Simulation summary

r2SCAN+U run on monoclinic O₄TiV₂ (space group P2/m, #10) finished: theoretical density = 4.72 g/cc, energy relative to the most stable decomposition products = 87 meV/atom
r2SCAN run on LaMnN2 (space group C2) finished: incompressibility = 127 GPa
r2SCAN run on hexagonal C₄Re₂ScW₂ (space group P6₃mc, #186), (101̄0)-oriented surface finished: workfunction = 4.28 eV
r2SCAN run on D019 Co₃W (space group P6₃/mmc, #194) finished: E_f = 0.09 eV per atom